First-principles data

Q: What does r²SCAN give for an O atom (bonded to 3 Ga; 3.13 Å from the defect) at an O vacancy holding one H (charge -1; as H on metal; the missing O was bonded to 3 Ga; nearest metals Ga at 1.1 Å, Ga at 1.6 Å, Ga at 2.5 Å, Ga at 3.1 Å and Ga at 3.4 Å) in amorphous Ga2O3 (remark: such values missed their lab check; a learned potential made the glass; metals trap two of the electrons, and in HSE06 such forms are almost never as stable as charge +1)?
A: The ¹⁷O quadrupolar coupling constant C_Q is 6.16 MHz and the asymmetry ηQ of the quadrupole coupling tensor is 0.42.

Q: What does ωB97M-V without VV10//ωB97X-D3(BJ) give for gaseous WF5(NEt2) (name: (diethylamido)pentafluorotungsten) (remark: not checked against measurements)?
A: The static electronic polarizability (αxx + αyy + αzz)/3 is 16.0 Å^3.

Task: estimate the PBEsol + harmonic transition-state theory on rescaled r2SCAN geometries and vibrations result for one additional H atom incorporated in an amorphous W2N matrix (average over structural realizations, tunnelling omitted) (remark: not checked against measurements; the glass itself settled at a site, which makes this unsure; for H in metallic glasses such barriers are mostly above the measured ones; a learned potential made the glass; may be off by several orders of magnitude).
Answer: log10 diffusivity (m²/s, 25 °C) -23.4, log10 diffusivity (m²/s, 100 °C) -20.0 and log10 diffusivity (m²/s, 400 °C) -13.9

Q: What does HSE06-D3(BJ)//r2SCAN+rVV10 give for the reaction SiH4(g) + Cl* → H* + SiH3Cl(g) (exchange with a surface group; the two bonds swap partners) at a surface Ge atom on Cl-covered Ge(001)-2×1 (2.56 nm² cell) (remark: not checked against measurements)?
A: The adsorption energy before reaction (negative if bound) is -0.17 eV, the E_rxn (separated products vs. separated reactants) is -0.20 eV, the reaction energy from separated reactants to adsorbed products, before desorption is -0.42 eV and the E_des (product) is 0.22 eV.